Calculated properties

| Formula | Space group | Case | Functional | Result |
|---|---|---|---|---|
| Al5 Cu1 Te8 | C2, monoclinic | evaluated at temperature T = 300 K | r2SCAN+rVV10 | lattice thermal conductivity (a) 5.3 W/(m K); lattice thermal conductivity (b) 5.5 W/(m K); lattice thermal conductivity (c) 5.5 W/(m K) |
| ordered Sr₀.₂₅Ca₀.₇₅Se | Cmmm, orthorhombic | evaluated at temperature T = 600 K | r2SCAN+rVV10 | lattice thermal conductivity 4.7 W/(m K); isotopically pure lattice thermal conductivity 4.7 W/(m K); lattice thermal conductivity in 100 nm grains 3.1 W/(m K); lattice thermal diffusivity 3.1 mm²/s; isochoric heat capacity 1.52 MJ/(m³ K); heat capacity weighted anharmonic linewidth percent of frequency 2.3 |
| Ir1 P1 Te1 | Pbca, orthorhombic | evaluated at temperature T = 600 K | r²SCAN | lattice thermal conductivity (a) 13 W/(m K); lattice thermal conductivity (b) 14 W/(m K); lattice thermal conductivity (c) 8.2 W/(m K) |
| cryolite-type Na₃AlH₆ | - | evaluated at temperature T = 300 K | r²SCAN | lattice thermal conductivity (a) 2.1 W/(m K); lattice thermal conductivity (b) 2.3 W/(m K); lattice thermal conductivity (c) 2.4 W/(m K) |
| AlCr2VO6 | R3 | at 300 K | r2SCAN+U | lattice thermal conductivity 26 W/(m K); isotopically pure lattice thermal conductivity 26 W/(m K); lattice thermal conductivity in 100 nm grains 14 W/(m K); lattice thermal diffusivity 8.5 mm²/s; isochoric heat capacity 3.05 MJ/(m³ K); heat capacity weighted anharmonic linewidth percent of frequency 0.74 |
| wurtzite BeSe | P63mc | at 300 K | r²SCAN | lattice thermal conductivity (a) 82 W/(m K); lattice thermal conductivity (b) 82 W/(m K); lattice thermal conductivity (c) 80 W/(m K) |
| Ba1 Ca1 Ge1 | P4/nmm, tetragonal | evaluated at temperature T = 600 K | r²SCAN | lattice thermal conductivity 0.85 W/(m K); isotopically pure lattice thermal conductivity 0.86 W/(m K); lattice thermal conductivity in 100 nm grains 0.76 W/(m K); lattice thermal diffusivity 0.71 mm²/s; isochoric heat capacity 1.21 MJ/(m³ K); heat capacity weighted anharmonic linewidth percent of frequency 6.2 |
| K4 Mn1 Mo4 O15 | P-3, trigonal | evaluated at temperature T = 300 K | r2SCAN+U | lattice thermal conductivity (a) 1.0 W/(m K); lattice thermal conductivity (b) 1.0 W/(m K); lattice thermal conductivity (c) 0.75 W/(m K) |